Computed values

1. NbTiGe₂Si₂ in F222, orthorhombic: r2SCAN meta-GGA volume 15.1 Å³ per atom